First-principles data

sodium thiocyanate (space group Pnma, orthorhombic) by r2SCAN, without spin-orbit coupling, over all directions → mean electron mass 1.46 electron masses